Calculated properties

Within DFT (r2SCAN), the (114) surface of Mg$_{8}$TiHg$_{7}$ (Pmm2) (remark: on the second side of (114), next to Mg and Ti) is found to have an E$_{FS}$(H$_{2}$ dissociation, adjacent fragments, r²SCAN) of -0.51 eV.

The (0001) surface of Ba$_{7}$Ta$_{6}$O$_{21}$ (P6$_{3}$/mmc) was studied in DFT (r2SCAN) (remark: on (0001), next to O and Ta), where its E$_{FS}$(H$_{2}$ dissociation, adjacent fragments, r²SCAN) equals 1.82 eV.

The (112) surface of Ni$_{2}$Cu$_{4}$InSb (P$\bar{4}$m2) was studied in DFT (r2SCAN) (remark: on (112), next to Cu and Ni), where its E$_{FS}$(H$_{2}$ dissociation, adjacent fragments, r²SCAN) equals -0.59 eV.

The (10$\bar{1}$0) surface of Rh$_{3}$SbTe$_{2}$ (P6$_{3}$/mmc) was studied in DFT (r2SCAN) (remark: on (10−10), next to Rh), where its E$_{FS}$(H$_{2}$ dissociation, adjacent fragments, r²SCAN) equals 0.05 eV and its r2SCAN TS energy for H$_{2}$ dissociation relative to the gas-phase molecule and clean surface equals 0.07 eV.

Within DFT (r2SCAN), the (110) surface of PtTiCl6 (Fdd2) (remark: on (110), next to Pt) is found to have an E$_{FS}$(H$_{2}$ dissociation, adjacent fragments, r²SCAN) of -0.62 eV.

The (110) surface of Ni$_{2}$CuSn (Fm$\bar{3}$m) was studied in DFT (r2SCAN) (remark: on (110), next to Cu and Ni), where its E$_{FS}$(H$_{2}$ dissociation, adjacent fragments, r²SCAN) equals -0.60 eV.

Within DFT (r2SCAN), the (210) surface of LiRh4InGa4 (P4/m) (remark: on (210), next to Rh) is found to have an E$_{FS}$(H$_{2}$ dissociation, adjacent fragments, r²SCAN) of -0.48 eV.